DFT results

At the a mean-field microkinetic model on r2SCAN+rVV10//rev-vdW-DF2 (worse than guessing on published processes) level, thermal atomic layer deposition of Ir on Ir(111) using IrH(PF$_3$)$_4$, O$_2$ and CH$_3$OH, pulsed in that order (doses: 10 Pa for 2 s then 100 Pa for 10 s then 100 Pa for 10 s, with 5 s purges) (remark: this model missed its lab check; unlimited, CVD-like growth from an endless supply of gas) shows a net Ir gain per ALD cycle at a substrate temperature of 300 °C of 0.61 atoms/nm².